DFT results

crystal	symmetry	system	functional	remark	result
α-Al2O3	-	H interstitial complexed with Al-site C	PBE0	C_Al–H_i(-2) has rearranged away from the named sites	binding energy (positive if they attract) (C_Al(-1) + H_i(-1) → C_Al–H_i(-2)) 3.72 eV
ZnGaInO4	P2/m	O vacancy defect complexed with Ga-site Sn, ordered alloy structure	DFT (r2SCAN)	-	binding energy (positive if they attract) (Sn_Ga(+1) + v_O(+2) → Sn_Ga–v_O(+3)) -1.61 eV; binding energy (positive if they attract) (Sn_Ga(+1) + v_O(0) → Sn_Ga–v_O(+1)) 1.19 eV
CaF2	Fm-3m	Na on Ca's site next to interstitial F	hybrid DFT (HSE06)	the host may rearrange around F_i(+1)	binding energy (positive if they attract) (Na_Ca(0) + F_i(+1) → Na_Ca–F_i(+1)) 0.52 eV
monoclinic HfO2	P21/c	C on O's site next to Ti on Hf's site	hybrid DFT (HSE06)	C_O–Ti_Hf(+6) may not be converged; the host may rearrange around C_O(+6); C_O(+6) may not be converged	binding energy (positive if they attract) (Fermi level at the host's own trapped hole's level) 0.66 eV
quartz (SiO2)	P3_221	Si-site P complexed with O-site C	DFT (r2SCAN)	C_O–P_Si(-1) is lower with its parts further apart	binding energy (positive if they attract) (C_O(-2) + P_Si(+1) → C_O–P_Si(-1)) 3.19 eV
hafnon (HfSiO4)	-	O vacancy defect complexed with Hf-site Ti	hybrid DFT (HSE06)	-	binding energy (positive if they attract) (Ti_Hf(0) + v_O(+2) → Ti_Hf–v_O(+2)) 0.45 eV; binding energy (positive if they attract) (Ti_Hf(0) + v_O(+1) → Ti_Hf–v_O(+1)) 1.14 eV; binding energy (positive if they attract) (Ti_Hf(0) + v_O(0) → Ti_Hf–v_O(0)) 0.40 eV; binding energy (positive if they attract) (Ti_Hf(-1) + v_O(0) → Ti_Hf–v_O(-1)) 0.27 eV; binding energy (positive if they attract) (Ti_Hf(-2) + v_O(0) → Ti_Hf–v_O(-2)) 0.91 eV
zinc-blende Si0.5Ge0.5	-	Si vacancy defect complexed with Si-site As, ordered alloy structure	hybrid DFT (HSE06)	As_Si–v_Si(-1) can rearrange into a lower defect	binding energy (positive if they attract) (As_Si(+1) + v_Si(-2) → As_Si–v_Si(-1)) 0.77 eV
rutile GeO2	P42/mnm	vacancy of Ge next to a vacancy of O	hybrid DFT (HSE06)	v_Ge–v_O can rearrange into a lower defect; v_Ge can rearrange into a lower defect	binding energy (positive if they attract) (Fermi level at mid-gap) 4.37 eV
baddeleyite (ZrO2)	-	O-site N complexed with Zr-site Mg	DFT (r2SCAN)	the host may rearrange around N_O(+3)	binding energy (positive if they attract) (Mg_Zr(0) + N_O(+3) → Mg_Zr–N_O(+3)) 3.39 eV; binding energy (positive if they attract) (Mg_Zr(-2) + N_O(+3) → Mg_Zr–N_O(+1)) 2.51 eV
wurtzite AlN	-	Al-site Y complexed with Al-site B	hybrid DFT (HSE06)	-	binding energy (positive if they attract) (B_Al(+1) + Y_Al(0) → B_Al–Y_Al(+1)) 0.76 eV; binding energy (positive if they attract) (B_Al(0) + Y_Al(0) → B_Al–Y_Al(0)) 0.41 eV; binding energy (positive if they attract) (B_Al(0) + Y_Al(0) + e⁻ → B_Al–Y_Al(-1)) 0.51 eV
β-Ga2O3	C2/m	Ga-site Li complexed with O-site Cl	DFT (r2SCAN)	the host may rearrange around Cl_O–Li_Ga(+2)	binding energy (positive if they attract) (Cl_O(+1) + Li_Ga(+1) → Cl_O–Li_Ga(+2)) 0.55 eV
cubic BN	-	B vacancy defect complexed with B-site C	hybrid DFT (HSE06)	-	binding energy (positive if they attract) (C_B(+1) + v_B(0) → C_B–v_B(+1)) 0.19 eV; binding energy (positive if they attract) (C_B(+1) + v_B(-1) → C_B–v_B(0)) 1.30 eV; binding energy (positive if they attract) (C_B(+1) + v_B(-2) → C_B–v_B(-1)) 1.87 eV